DFT results

NiCoAs in F-43m, (110)-oriented surface, film thickness 5.7 Å / DFT (PBEsol) / D(E) averaged from about 0.2 eV below to about 0.2 eV above EF: 0.660 states/eV per atom